Calculated properties

Within r²SCAN, tetragonal In₂GeTe(110) surface in No. 122 is found to have a surface energy of 0.5 J/m2.
TaRuSb in F-43m was studied in r²SCAN+rVV10, where its calculated band gap equals 0.9 eV.
Within derived from G₀W₀@HSE06, bixbyite In₂O₃ is found to have a widening of HSE06's gap by G0W0 of 0.74 eV.
Within r²SCAN, rhombohedral AgAl₄ in No. 166 is found to have a formation energy of 0.0 eV/atom.